{"compound": "BeMnSiO4", "space_group": "I212121", "method": "r²SCAN+U", "density [g/cm³]": 3.82}
{"compound": "LiCoSeCl", "space_group": "I212121", "method": "DFT-r2SCAN", "formation energy [eV per atom]": -0.98}
{"compound": "HgSbO3", "space_group": "P-31m", "method": "r²SCAN+rVV10", "magnetic moment [μB per atom]": 0.00}
{"compound": "LiFe3N", "space_group": "P4/mmm", "method": "DFT-r2SCAN", "volume [Å³ per atom]": 11.2}
{"compound": "CsLiHg2Br6", "space_group": "P1", "method": "DFT-HSE06", "remark": "relaxed again to a volume 12% larger than its try's", "bulk modulus in HSE06 [GPa]": 7, "shear modulus in HSE06 [GPa]": 3, "Young's modulus in HSE06 [GPa]": 7}
{"compound": "CrTeBr", "space_group": "I41md", "method": "r²SCAN+rVV10", "density [g/cm³]": 5.44, "energy above competing phases [meV/atom]": 7, "cohesive energy [eV/atom]": 3.31}
{"compound": "sodium jarosite (NaFe3(SO4)2(OH)6)", "method": "r²SCAN+rVV10", "formation energy [eV per atom]": -1.50}
{"compound": "PtRh2O5", "space_group": "C2/c", "method": "DFT-r2SCAN", "magnetic moment [μB per atom]": 0.00}
{"compound": "WFe2", "space_group": "P63/mmc", "method": "DFT-r2SCAN", "magnetic moment [μB per atom]": 1.73}
{"compound": "Ni3Bi2Te2", "space_group": "R-3c", "method": "DFT-r2SCAN", "formation energy [eV per atom]": 0.03}
{"compound": "FeNi3Be4", "space_group": "P4/mmm", "method": "DFT-r2SCAN", "formation energy [eV per atom]": -0.34}
{"compound": "Cs3AgTe2", "space_group": "R-3m", "method": "DFT-HSE06", "theoretical least direct gap [eV]": 3.02}
{"compound": "Hg2TiI6", "space_group": "R-3", "method": "vdW-DF3-opt2", "magnetic moment [μB per atom]": 0.00}
{"compound": "NaGaO2", "space_group": "R-3m", "method": "DFT-r2SCAN", "shear modulus [GPa]": 84, "Young's modulus [GPa]": 210}
{"compound": "Th2VS5", "space_group": "C2/c", "method": "DFT-r2SCAN", "shear modulus [GPa]": 42, "Young's modulus [GPa]": 109}
{"compound": "Li2FeO3", "space_group": "Fdd2", "system": "gap: HSE06, wavelength: 589, thickness: 500", "method": "an independent-particle absorption spectrum (r²SCAN+U, shifted to HSE06's gap)", "theoretical height of the onset of absorption above the band gap [eV]": 0.15, "refractive index at 589 nm": 3.16, "birefringence at 589 nm": 0.269}
{"compound": "InOI", "space_group": "Pmmn", "system": "orbitals: I In O", "method": "r²SCAN+rVV10", "share of O p at the top of a free layer's filled states [%]": 0.0, "share of I s at the bottom of a free layer's empty states [%]": 2, "share of I p at the bottom of a free layer's empty states [%]": 29, "share of In s at the bottom of a free layer's empty states [%]": 52, "share of In p at the bottom of a free layer's empty states [%]": 2, "share of O s at the bottom of a free layer's empty states [%]": 13}
{"compound": "NaSnP", "space_group": "P63mc", "method": "DFT-PBE", "formation energy [eV per atom]": -0.32}
{"compound": "PdF3", "space_group": "R-3", "method": "DFT-r2SCAN", "spin polarisation of a current along its best direction [%]": 0.0, "largest altermagnetic splitting [eV]": 0.00, "mean altermagnetic splitting [eV]": 0.000}
{"compound": "CuNiO2", "space_group": "P4/mmm", "method": "r²SCAN+U", "formation energy [eV per atom]": -0.94}
{"compound": "monoclinic V2O3", "experiment": "ordered moment 1.2 μB (monoclinic, for V, neutron diffraction)", "method": "r²SCAN+U", "largest atomic moment [μB]": 1.46, "magnetisation [T]": 0.00, "lead of parallel spins over the best other order [meV per magnetic atom]": -21.7}
{"compound": "BiRhSe", "space_group": "P213", "method": "DFT-HSE06", "theoretical least direct gap [eV]": 1.04}
{"compound": "ilmenite TiSnO3", "method": "r²SCANh", "formation energy [eV per atom]": -2.56}
{"compound": "Sc3BTe", "space_group": "Pm-3m", "method": "DFT-PBE", "density [g/cm³]": 4.51, "energy above competing phases [meV/atom]": 163, "cohesive energy [eV/atom]": 4.79, "states at Fermi level [per eV per atom]": 0.72}
{"compound": "RbCr2F6", "space_group": "P2/m", "method": "r²SCAN+U", "density [g/cm³]": 3.89, "energy above competing phases [meV/atom]": 12, "states at Fermi level [per eV per atom]": 0.07}
{"compound": "Tl3Cu3Nb2S8", "space_group": "C2", "method": "r²SCAN+rVV10", "volume [Å³ per atom]": 23.7}
{"compound": "Na4Sr2SnAs4", "space_group": "P63cm", "method": "r²SCAN+rVV10", "mass that the first step takes up as O2 [%]": 1.3}
{"compound": "Hg5O2Cl2", "space_group": "P-1", "method": "the learned potential PET-MAD, at its own relaxed structure and not DFT's", "volume in a learned potential, at its own relaxed structure [Å³ per atom]": 23.16, "formation energy in a learned potential, at its own relaxed structures [eV per atom]": -0.441, "energy above rivals in a learned potential, at its own relaxed structures [meV per atom]": 69}
{"compound": "RbMnCl4", "space_group": "Cm", "method": "r²SCAN+U", "theoretical band gap [eV]": 1.10}
{"compound": "Zr3N3SBr", "space_group": "Cmcm", "method": "DFT-r2SCAN", "magnetic moment [μB per atom]": 0.00}
{"compound": "CaEu2H6", "space_group": "P-6", "method": "r²SCAN+rVV10", "largest atomic moment [μB]": 6.59, "magnetisation [T]": 1.44, "lead of parallel spins over the best other order [meV per magnetic atom]": 11}
{"compound": "zinc-blende LiF", "space_group": "F-43m", "experiment": "LiF (NaCl structure, Fm-3m): band gap 13.6 eV", "method": "r²SCAN+U", "theoretical least direct gap [eV]": 8.66}